We ran transition-state theory on r2SCAN+rVV10 on the reaction Ca-O + H2 → Ca-H + H-O of one molecule with one Ca-O bond in amorphous phase of CaMgSi2O6 (at one 2.33 Å bond picked as typical, with the attacked Ca bonded to 8 O, and the leaving O to 1 Si, 1 Mg and 2 Ca at angles of 84°, 91° and 140° to the bond) (remark: not checked against measurements; a learned potential made the glass; other bonds change too; includes the molecule's move from another atom, where it may react more easily; rough, as the saddle's unstable mode wasn't resolved; no tunnelling or back reaction) and found that its log10 of the pre-exponential factor in s⁻¹ at 25 °C, including the zero-point contribution is 13.2, its log10 of the pre-exponential factor in s⁻¹ at 400 °C, including the zero-point contribution is 12.9 and its log10 of the pre-exponential factor in s⁻¹ at 900 °C, including the zero-point contribution is 12.6. When the reaction C=C + HBr → C(Br)-CH of one molecule with one C=C bond in hydrogenated amorphous carbon (a-C:H) with 36% H (modelled as C96H54) (at one 1.35 Å bond picked for a low transition state, with the attacked C bonded to 1 H and 2 C, and the double bond's other C to 1 H and 2 C at angles of 118° and 125° to the bond) is calculated with transition-state theory on r2SCAN+rVV10 (remark: not checked against measurements; the glass is a bond-switching model; the highest of 2 saddles; the molecule is no longer intact at the start; no tunnelling or back reaction), the log10 of the pre-exponential factor in s⁻¹ at 25 °C, including the zero-point contribution is 11.7, the log10 of the pre-exponential factor in s⁻¹ at 400 °C, including the zero-point contribution is 11.7 and the log10 of the pre-exponential factor in s⁻¹ at 900 °C, including the zero-point contribution is 11.7. We ran transition-state theory on r2SCAN+rVV10 on the reaction Si-O + HBr → Si-Br + H-O of one molecule with one Si-O bond in borophosphosilicate glass (Si28B6P4O75, B:P:Si = 3:2:14) (at one 1.6 Å bond picked for a low product, with the attacked Si bonded to 4 O, and the leaving O to 1 B and 1 Si at an angle of 140° to the bond) (remark: not checked against measurements; the glass is a bond-switching model; rough, as the saddle's unstable mode wasn't resolved; no tunnelling or back reaction) and found that its log10 of the pre-exponential factor in s⁻¹ at 25 °C, including the zero-point contribution is 10.3, its log10 of the rate constant in s⁻¹ from the pre-reaction complex at 400 °C is -2.6, its reaction rate per bond at 400 °C in equilibrium with a gas reservoir at 1 bar (log10 of the value in s⁻¹) is -7.2, its log10 of the pre-exponential factor in s⁻¹ at 400 °C, including the zero-point contribution is 10.8, its log10 of the rate constant in s⁻¹ from the pre-reaction complex at 900 °C is 3.2 and its reaction rate per bond at 900 °C in equilibrium with a gas reservoir at 1 bar (log10 of the value in s⁻¹) is -1.9. We ran transition-state theory on r2SCAN+rVV10 on the reaction Mg-O + H2 → Mg-H + H-O of one molecule with one Mg-O bond in amorphous phase of MgSiO3 (at one 2.02 Å bond picked for a low product, with the attacked Mg bonded to 5 O, and the leaving O to 1 Si and 2 Mg at angles of 91° and 137° to the bond) (remark: not checked against measurements; a learned potential made the glass; other bonds change too; no tunnelling or back reaction) and found that its log10 of the pre-exponential factor in s⁻¹ at 25 °C, including the zero-point contribution is 12.2, its log10 of the pre-exponential factor in s⁻¹ at 400 °C, including the zero-point contribution is 12.1 and its log10 of the pre-exponential factor in s⁻¹ at 900 °C, including the zero-point contribution is 12.0. When the reaction Ge-Se + H2S → Ge-SH + H-Se of one molecule with one Ge-Se bond in amorphous phase of GeSe2 (at one 2.4 Å bond picked for a low transition state, with the attacked Ge bonded to 4 Se, and the leaving Se to 2 Ge at an angle of 81° to the bond) is calculated with transition-state theory on r2SCAN+rVV10 (remark: not checked against measurements; a learned potential made the glass; no tunnelling or back reaction), the log10 of the pre-exponential factor in s⁻¹ at 900 °C, including the zero-point contribution is 12.1. When the reaction Si-O + NH3 → Si-NH2 + H-O of one molecule with one Si-O bond in amorphous phase of Y2Si2O7 (at one 1.65 Å bond picked for a low product, with the attacked Si bonded to 4 O, and the leaving O to 1 Si and 2 Y at angles of 92° and 122° to the bond) is calculated with transition-state theory on r2SCAN+rVV10 (remark: not checked against measurements; a learned potential made the glass; other bonds change too; includes the molecule's move from another atom, where it may react more easily; rough, as the saddle's unstable mode wasn't resolved; no tunnelling or back reaction), the log10 of the pre-exponential factor in s⁻¹ at 25 °C, including the zero-point contribution is 13.9, the log10 of the pre-exponential factor in s⁻¹ at 400 °C, including the zero-point contribution is 13.3 and the log10 of the pre-exponential factor in s⁻¹ at 900 °C, including the zero-point contribution is 13.0. When the reaction Si-Si + H2 → Si-H + H-Si of one molecule with one Si-Si bond in Si44O66 model of amorphous SiOₓ with x = 1.5 (at one 2.34 Å bond picked as typical, with the attacked Si bonded to 2 O and 2 Si, and the leaving Si to 4 Si at angles of 96°, 97° and 104° to the bond) is calculated with transition-state theory on r2SCAN+rVV10 (remark: not checked against measurements; the glass is a bond-switching model; other bonds change too; no tunnelling or back reaction), the log10 of the pre-exponential factor in s⁻¹ at 900 °C, including the zero-point contribution is 12.6. We ran transition-state theory on r2SCAN+rVV10 on the reaction Si-C + CH3OH → Si-OCH3 + H-C of one molecule with one Si-C bond in bridged organosilica glass (SiCOH) with 25% CH2 and 75% O bridges (simulated as Si32C16O48H32) (at one 1.84 Å bond picked for a low product, with the attacked Si bonded to 3 O and 1 C, and the leaving C to 2 H and 2 Si at angles of 106°, 111° and 117° to the bond) (remark: not checked against measurements; the glass is a bond-switching model; no tunnelling or back reaction) and found that its log10 of the pre-exponential factor in s⁻¹ at 900 °C, including the zero-point contribution is 11.7. When the reaction Si-O + H2S → Si-SH + H-O of one molecule with one Si-O bond in amorphous SiO2 (OH/Si = 1/6, modeled as Si36O75H6) (at one 1.61 Å bond picked for a low product, with the attacked Si bonded to 4 O, and the leaving O to 2 Si at an angle of 141° to the bond) is calculated with transition-state theory on r2SCAN+rVV10 (remark: not checked against measurements; the glass is a bond-switching model; no tunnelling or back reaction), the log10 of the pre-exponential factor in s⁻¹ at 900 °C, including the zero-point contribution is 12.7. We ran transition-state theory on r2SCAN+rVV10 on the reaction Si-CH3 + CH3OH → Si-OCH3 + CH4 of one molecule with one Si-CH3 bond in low-k organosilicate glass (SiCOH) with a 1:3 CH3:Si ratio (Si30C10O55H30 supercell) (at one 1.84 Å bond picked for a low transition state, with the attacked Si bonded to 3 O and 1 C, and the leaving C to 3 H and 1 Si at angles of 110°, 111° and 112° to the bond) (remark: not checked against measurements; the glass is a bond-switching model; no tunnelling or back reaction) and found that its log10 of the pre-exponential factor in s⁻¹ at 900 °C, including the zero-point contribution is 12.3. When the reaction S-S + HBr → S-Br + H-S of one molecule with one S-S bond in amorphous phase of GeS2 (at one 2.06 Å bond picked for a low product, with the attacked S bonded to 1 S and 1 Ge, and the leaving S to 1 S and 1 Ge at an angle of 114° to the bond) is calculated with transition-state theory on r2SCAN+rVV10 (remark: not checked against measurements; a learned potential made the glass; no tunnelling or back reaction), the log10 of the pre-exponential factor in s⁻¹ at 900 °C, including the zero-point contribution is 10.7. When the reaction Si-C + CH3OH → Si-OCH3 + H-C of one molecule with one Si-C bond in hydrogen-free silicon oxycarbide glass with 9 atomic percent carbon (simulated as Si42C10O64) (at one 1.94 Å bond picked for a low transition state, with the attacked Si bonded to 3 O and 1 C, and the leaving C to 4 Si at angles of 106°, 110° and 114° to the bond) is calculated with transition-state theory on r2SCAN+rVV10 (remark: not checked against measurements; the glass is a bond-switching model; no tunnelling or back reaction), the log10 of the pre-exponential factor in s⁻¹ at 900 °C, including the zero-point contribution is 11.4. When the reaction Ge-Ge + HCl → Ge-Cl + H-Ge of one molecule with one Ge-Ge bond in amorphous phase of GeSe (at one 2.47 Å bond picked as typical, with the attacked Ge bonded to 2 Se and 2 Ge, and the leaving Ge to 2 Se and 2 Ge at angles of 91°, 102° and 151° to the bond) is calculated with transition-state theory on r2SCAN+rVV10 (remark: not checked against measurements; a learned potential made the glass; the highest of 2 saddles; a higher saddle may lie on the way; no tunnelling or back reaction), the log10 of the pre-exponential factor in s⁻¹ at 25 °C, including the zero-point contribution is 13.1, the log10 of the rate constant in s⁻¹ from the pre-reaction complex at 400 °C is -2.1, the reaction rate per bond at 400 °C in equilibrium with a gas reservoir at 1 bar (log10 of the value in s⁻¹) is -6.0, the log10 of the pre-exponential factor in s⁻¹ at 400 °C, including the zero-point contribution is 12.7, the log10 of the rate constant in s⁻¹ from the pre-reaction complex at 900 °C is 4.1 and the reaction rate per bond at 900 °C in equilibrium with a gas reservoir at 1 bar (log10 of the value in s⁻¹) is -0.7. When the reaction Si-O + NH3 → Si-NH2 + H-O of one molecule with one Si-O bond in BSG dielectric containing four boron atoms per 15 silicon atoms (represented by Si30B8O72) (at one 1.62 Å bond picked for a low transition state, with the attacked Si bonded to 4 O, and the leaving O to 1 B and 1 Si at an angle of 126° to the bond) is calculated with transition-state theory on r2SCAN+rVV10 (remark: not checked against measurements; the glass is a bond-switching model; the highest of 2 saddles; rough, as the saddle's unstable mode wasn't resolved; a higher saddle may lie on the way; no tunnelling or back reaction), the log10 of the pre-exponential factor in s⁻¹ at 25 °C, including the zero-point contribution is 11.9, the log10 of the rate constant in s⁻¹ from the pre-reaction complex at 400 °C is 4.4, the reaction rate per bond at 400 °C in equilibrium with a gas reservoir at 1 bar (log10 of the value in s⁻¹) is -1.0, the log10 of the pre-exponential factor in s⁻¹ at 400 °C, including the zero-point contribution is 11.4, the log10 of the rate constant in s⁻¹ from the pre-reaction complex at 900 °C is 7.1 and the reaction rate per bond at 900 °C in equilibrium with a gas reservoir at 1 bar (log10 of the value in s⁻¹) is 1.5. We ran transition-state theory on r2SCAN+rVV10 on the reaction As-Se + H2 → As-H + H-Se of one molecule with one As-Se bond in amorphous phase of As2Se3 (at one 2.44 Å bond picked for a low transition state, with the attacked As bonded to 3 Se, and the leaving Se to 2 As at an angle of 84° to the bond) (remark: not checked against measurements; a learned potential made the glass; other bonds change too; no tunnelling or back reaction) and found that its log10 of the pre-exponential factor in s⁻¹ at 25 °C, including the zero-point contribution is 12.4, its log10 of the rate constant in s⁻¹ from the pre-reaction complex at 400 °C is 5.6, its reaction rate per bond at 400 °C in equilibrium with a gas reservoir at 1 bar (log10 of the value in s⁻¹) is -1.8, its log10 of the pre-exponential factor in s⁻¹ at 400 °C, including the zero-point contribution is 12.1, its log10 of the rate constant in s⁻¹ from the pre-reaction complex at 900 °C is 8.2 and its reaction rate per bond at 900 °C in equilibrium with a gas reservoir at 1 bar (log10 of the value in s⁻¹) is 2.0.